DFT results

Compound & Case & Method & Remark & Mixing energy relative to isostructural PbBi$_2$Te$_4$ and PbSb$_2$Te$_4$ sheets [meV/atom] \\
\hline
Pb$_3$Bi$_2$Sb$_4$Te$_{12}$ & atomically thin sheet & LAK & doubtful: it includes the strain energy of another functional's geometry & -1.320 \\